Calculated properties

r²SCAN+D4 predicts that Hg2Ga2S3Te (space group Pm) has a calculated bandgap of 0.00 eV.

LDA predicts that HfPdNiAl (space group No. 164) has a volume of 14.9 Å^3/atom.

PBEsol gives SrAl₂ZrO₆ (space group No. 155) a volume of 10.2 Å^3/atom.

PBEsol predicts that RbCrSe₂ (space group No. 166) has an elastic stiffness c33 of 85.49 GPa, an elastic stiffness c44 of 29.94 GPa, a largest on-site spin moment of 2.998 μ_B, a magnetocrystalline anisotropy energy (positive for an easy axis) of 0.012 meV atom⁻¹, an E_MCA/V (easy axis positive) of 0.080 MJ/m³ and a μ_orb of the most magnetic element of 0.002 μ_B.